Computed values

r2SCAN+U predicts that NiRhO$_{2}$ [R$\bar{3}$m] has a log moment slope with log volume of 1.10 and a hydrostatic bulk modulus of 155 GPa.

DFT-r2SCAN gives Ce$_{3}$Pd$_{4}$Si$_{4}$ [Immm] a log moment slope with log volume of 1.31 and a hydrostatic bulk modulus of 99.8 GPa.

DFT-r2SCAN predicts that Ni$_{4}$Al [I4/m] has a log moment slope with log volume of 1.90 and a hydrostatic bulk modulus of 201 GPa.

r2SCAN+rVV10 gives CrMo$_{2}$Te$_{4}$Se$_{2}$ [R3m] a log moment slope with log volume of 0.44 and a hydrostatic bulk modulus of 38.7 GPa.

DFT-r2SCAN gives Nb$_{2}$MnFe$_{3}$ [R$\bar{3}$m] a log moment slope with log volume of 1.58 and a hydrostatic bulk modulus of 160 GPa.

r2SCAN+rVV10 predicts that CaCuMnTe$_{3}$ [P2$_{1}$/m] has a log moment slope with log volume of 0.34 and a hydrostatic bulk modulus of 38.4 GPa.

r2SCAN+rVV10 gives SrRhBi$_{2}$ [P4/nmm] a log moment slope with log volume of 0.76 and a hydrostatic bulk modulus of 47.9 GPa.

DFT-r2SCAN predicts that Ca2LaCo4Ga2 [C2/m] has a log moment slope with log volume of 1.27 and a hydrostatic bulk modulus of 66.6 GPa.

DFT-r2SCAN predicts that Ti$_{3}$Co$_{2}$Au$_{3}$ [P$\bar{6}$2m] has a log moment slope with log volume of 5.32 and a hydrostatic bulk modulus of 154 GPa.

DFT-r2SCAN gives TaNi$_{4}$B$_{2}$ [Cmmm] a log moment slope with log volume of 11.3 and a hydrostatic bulk modulus of 269 GPa.

r2SCAN+rVV10 predicts that Sr$_{3}$ZnBi [C2/m] has a log moment slope with log volume of 1.88 and a hydrostatic bulk modulus of 23.8 GPa.

DFT-r2SCAN predicts that ZnNi$_{5}$Se$_{8}$ [F$\bar{4}$3m] has a log moment slope with log volume of 2.62 and a hydrostatic bulk modulus of 82.5 GPa.

DFT-r2SCAN predicts that FePd$_{2}$ [Immm] has a log moment slope with log volume of 0.26 and a hydrostatic bulk modulus of 169 GPa.

r2SCAN+rVV10 predicts that monoclinic Ba8AgN2 [C2/m, monoclinic] has a log moment slope with log volume of -0.23 and a hydrostatic bulk modulus of 7.2 GPa.

DFT-r2SCAN gives chromium dihydride (CrH$_{2}$) [I4/mmm] a log moment slope with log volume of 0.75 and a hydrostatic bulk modulus of 100 GPa.

r2SCAN+rVV10 predicts that CrMoSe4 [P-6m2] has a log moment slope with log volume of 0.52 and a hydrostatic bulk modulus of 35.1 GPa.

DFT-r2SCAN gives Cr2Pd3Pt3 [Pmmm] a log moment slope with log volume of 0.63 and a hydrostatic bulk modulus of 198 GPa.

DFT-r2SCAN gives Zr$_{3}$CoIr$_{2}$Al$_{3}$ [P$\bar{6}$2m] a log moment slope with log volume of 5.09 and a hydrostatic bulk modulus of 166 GPa.

DFT-r2SCAN gives Co$_{2}$Pd$_{3}$ [R$\bar{3}$m] a log moment slope with log volume of 0.08 and a hydrostatic bulk modulus of 176 GPa.

DFT-r2SCAN gives Ti$_{2}$V$_{2}$Mo$_{3}$ [R$\bar{3}$m] a log moment slope with log volume of 3.32 and a hydrostatic bulk modulus of 175 GPa.

DFT-r2SCAN gives BaNiIr2 [R3m] a log moment slope with log volume of 1.31 and a hydrostatic bulk modulus of 92.7 GPa.

r2SCAN+rVV10 gives Cu$_{3}$MnTe$_{4}$ [P$\bar{4}$3m] a log moment slope with log volume of 0.16 and a hydrostatic bulk modulus of 39.8 GPa.

DFT-r2SCAN gives NbCoAl$_{2}$ [P4/mmm] a log moment slope with log volume of 2.69 and a hydrostatic bulk modulus of 160 GPa.

DFT-r2SCAN gives FeNi$_{3}$Pt$_{4}$ [I4/mmm] a log moment slope with log volume of 0.39 and a hydrostatic bulk modulus of 234 GPa.